DFT results

[PBEsol at r²SCAN's lattice] InP, Si-on-In substitution adjacent to a C-on-P substitution, charge state 0, C_3v symmetry (remark: further local modes may be missing): bond length r(Si–C) at the defect centre (64-site cell, one-point Brillouin-zone sampling) = 1.903 Å